Formula & Symmetry & Case & Method & Remark & Result \\
\hline
HfZrGeSiO$_8$ & I$\bar{4}$, tetragonal & +1.6% biaxial strain in the (001) plane & PBE & - & strain-induced change in total energy 7.316 meV per atom; half-trace of the in-plane stress tensor (compression negative) 6.875 GPa \\
ZrV$_5$CN$_5$ & P3m1, trigonal & -1% biaxial strain in the (0001) plane & GFN1-xTB (tight binding) & doubtful: it relaxed to a cell whose proportions differ from the given one's by over 8% & strain-induced change in total energy 1.214 meV per atom; half-trace of the in-plane stress tensor (compression negative) -4.436 GPa \\
Pb$_3$SnTe$_4$ & P4/mmm, tetragonal & +2.4% biaxial strain in the (001) plane & AM05 & doubtful & strain-induced change in total energy 14.22 meV per atom \\
ordered Ga$_{0.75}$Al$_{0.25}$N & Pm, monoclinic & -2.25% biaxial strain in the (001) plane & GFN1-xTB (tight binding) & - & strain-induced change in total energy 8.305 meV per atom; half-trace of the in-plane stress tensor (compression negative) -4.737 GPa \\
FePd$_2$Pt & Pmmm, orthorhombic & -0.8% uniaxial strain along [010] & EAM (force field) & - & strain-induced change in total energy 0.314 meV per atom; uniaxial normal stress (compression negative) -0.895 GPa \\
SSe₂TeZn₄ & P3m1 & +2% biaxial strain in the (0001) plane & Stillinger-Weber (force field) & - & strain-induced change in total energy 10.14 meV per atom; half-trace of the in-plane stress tensor (compression negative) 3.302 GPa \\
Fe3PtNi8 & Pmmm & -1.5% biaxial strain in the (100) plane & PET-OMat-S (machine-learned potential) & - & strain-induced change in total energy 4.206 meV per atom; half-trace of the in-plane stress tensor (compression negative) -3.989 GPa \\
TaNbW$_5$Mo & R3m, rhombohedral & +1.6% biaxial strain in the (0001) plane, other dimensions held & SevenNet-l3i5 (machine-learned potential) & - & strain-induced change in total energy 15.01 meV per atom; half-trace of the in-plane stress tensor (compression negative) 8.706 GPa \\
In$_2$Ga$_3$AlAs$_6$ & P1, triclinic & -1.2% biaxial strain in the (001) plane & PET-OMAD-S (machine-learned potential) & - & strain-induced change in total energy 3.088 meV per atom; half-trace of the in-plane stress tensor (compression negative) -1.686 GPa \\
ordered Ge$_{0.25}$Si$_{0.75}$ & P$\bar{4}$m2, tetragonal & -3% biaxial strain in the (001) plane & Tersoff (force field) & - & strain-induced change in total energy 17.55 meV per atom; half-trace of the in-plane stress tensor (compression negative) -4.604 GPa \\
ordered Na$_{0.8}$Li$_{0.2}$F & I4/mmm, tetragonal & +1% biaxial strain in the (001) plane & PBE & - & strain-induced change in total energy 0.740 meV per atom; half-trace of the in-plane stress tensor (compression negative) 0.943 GPa \\
CaCdGeP$_2$ & P6$_3$mc, hexagonal & -2% uniaxial strain along [11-20] & PBE & - & strain-induced change in total energy 2.381 meV per atom; uniaxial normal stress (compression negative) -1.550 GPa \\